crystal & space group & system & theory & remark & result \\
\hline
Ca1 F6 Mn1 & R-3 & -1.5% uniaxial strain parallel to [0001] & optB86b-vdW+U & - & highest spin moment of any atom 2.907 μ_B \\
Ca1 La1 Rh2 & P4/mmm & - & LDA (VWN)+SOC & doubtful & electronic density of states near the Fermi level (within about 0.2 eV) 0.542 states/eV per atom; average electron speed at the Fermi level 4.221 10⁵ m/s \\
Co2 Hf1 Si2 & I4/mmm & [100], [001] shear strain component = +1.2% & HSE06 & - & computed energy band gap 0.00 eV \\
Cs2 Se4 Tl1 V1 & I-42m & -2.25% uniaxial strain parallel to [110] & PBEsol & - & lowest zone-centre optic mode frequency (negative when imaginary) 31.82 cm-1 \\